Calculated properties

Compound & Symmetry & System & Method & Remark & Result \\
\hline
α-cristobalite SiO2(101) with 4.9 single silanols per nm² & - & band of the O-H stretch of OH bonded to Si (3 modes per cell) at the reacting site after the step Hf-O-H* + ZrCl4 → Hf-O-ZrCl3* + HCl (earlier: HfCl4 binds at O-H and loses Cl as HCl, then H2O replaces the grafted group's Cl with OH, releasing HCl (three times)), 1.6 nm² cell & DFT (PBEsol) & such values missed their lab check in r2SCAN+rVV10; the product may have lower forms & harmonic wavenumber (intensity-weighted mean) 3623 cm-1 \\
hydrogen-covered 2×1 silicon (001) surface & - & band of the scissor of GeH2 bonded to two Si (one mode per cell) at the reacting site before the step H* + H* → H2(g) (with both atoms from the first of two neighbouring top atoms that aren't dimerised (SiH-H and GeH-H); each site atom also has an outer H), cell area 2.4 nm² & DFT (PBEsol) & - & harmonic wavenumber 796 cm-1 \\
β-silicon nitride & P6$_3$/m & defect pair of B substituting for Si and C substituting for Si, charge 0, C1 symmetry, local vibrational mode: the highest of 5, mainly a stretch of N-C & HSE06 at r²SCAN's lattice & - & harmonic wavenumber 1379 cm-1 \\
hydroxylated monoclinic HfO2(001), with 7.6 bridging OH per nm² & - & band of the skeletal bend at Hf bonded to three Cl and three O (mixed with the bend of OH bonded to three Hf; antisymmetric Hf-O stretch of O bonded to three Hf; one mode per cell) at the reacting site after the step O-H* + HfCl4 → O-HfCl3* + HCl, 1.1 nm² cell & r²SCAN+rVV10 & such values missed their lab check in r2SCAN+rVV10; the product may have lower forms; less sure, as it couples to atoms that were held & harmonic wavenumber 556 cm-1 \\